Computed values

According to r2SCAN, Bi6SnO12 (R-3) has a net magnetization of 0.1 μ_B/atom.
At the r²SCAN+U level, FeCu₂Rb₃Cl₉ (C2/m) shows a net magnetization of 0.0 μ_B/atom.
According to r²SCAN+rVV10, C2H10Cl4CuN2 (P21/c) has a net magnetization of 0.0 μ_B/atom.
At the r2SCAN level, Pd₃ZnRb₂F₁₂ (C2/m) shows a net magnetization of 0.0 μ_B/atom.
At the r2SCAN level, Cu₃F₈ (P2₁/c) shows a net magnetization of 0.3 μ_B/atom.
According to r²SCAN+U+rVV10, Rb2PbNiCl6 (Fm-3m) has a net magnetization of 0.0 μ_B/atom.
According to r2SCAN, Ca5YMg4 (Pmmm) has a net magnetization of 0.0 μ_B/atom.
At the r2SCAN level, Ga₆Fe₆Lu (Immm) shows a net magnetization of 1.0 μ_B/atom.